{"compound": "a-In–Ga–Zn–O with cation ratio In:Ga:Zn = 4:1:1", "system": "O atom (bonded to 3 In and 1 Zn; 3.33 Å from the defect) at an O vacancy (charge 0; the missing O was bonded to 4 In; nearest metals In at 1.7 Å, In at 1.9 Å, In at 2.4 Å, In at 2.7 Å and In at 3.5 Å)", "method": "r2SCAN", "remark": "such values missed their lab check; a learned potential made the glass; the sign means little, as η is near 1", "¹⁷O C_Q [MHz]": 1.44, "EFG asymmetry parameter η": 0.98}
{"compound": "Pca2_1 HfO2 (001) slab in vacuum (3 cation layers)", "system": "without surface passivation, polar axis along [001]", "method": "r²SCAN+rVV10", "remark": "not checked against measurements; it may have no barrier to the lower form; only metastable", "average metal–oxygen bond distance for O bonded to 2 cations at the negatively poled surface [Å]": 1.95, "average partial charge (Bader) of O with cation coordination number 2 at the negative polar surface [e]": -1.19, "average metal–oxygen bond distance for O bonded to 3 cations at the negatively poled surface [Å]": 2.17, "average partial charge (Bader) of O with cation coordination number 3 at the negative polar surface [e]": -1.33}